DFT results

TaWSi4 (space group P4/nmm) / HSE06 / theoretical band gap Eg: 0.00 eV
tetragonal Au1 Cu1 Te4 W1 (space group No. 112) / HSE06 / theoretical band gap Eg: 0.77 eV
rhombohedral As1 Ga1 Se1 Si1 (space group No. 160) / HSE06 / theoretical band gap Eg: 1.39 eV
K4Sr28Sn11Bi28 (space group P23) / HSE06 / theoretical band gap Eg: 0.75 eV
tetragonal Cd2 In1 N4 Ta1 (space group No. 82) / HSE06 / theoretical band gap Eg: 1.96 eV
Y4Zr3O12 (space group P-1) / r2SCAN / theoretical band gap Eg: 4.71 eV
rhombohedral B1 Be4 Fe1 (space group No. 160) / LDA / theoretical band gap Eg: 0.00 eV
LiCaBr3Cl2 (space group P21) / HSEsol / theoretical band gap Eg: 2.77 eV
chalcopyrite BeSnAs₂ / HSE06+D3 / theoretical band gap Eg: 1.26 eV
Ra2Pb (space group Pnma) / HSE06 / theoretical band gap Eg: 0.00 eV
Ca3MgB8O16 (space group Pc) / GW (G0W0@r2SCAN) / theoretical band gap Eg: 8.94 eV
monoclinic Hg1 Mg2 Sb4 Zn1 (space group No. 7) / r2SCAN / theoretical band gap Eg: 0.55 eV
tetragonal Ag2 Se4 Si1 Zn1 (space group No. 82) / r2SCAN / theoretical band gap Eg: 1.39 eV
triclinic Cs2 O4 Rb2 Ti1 (space group No. 2) / HSE06 / theoretical band gap Eg: 3.72 eV
ScSbO3 (space group R-3) / HSE06 / theoretical band gap Eg: 3.97 eV
monoclinic F2 Li1 Nb1 O2 (space group No. 4) / r2SCANh / theoretical band gap Eg: 4.55 eV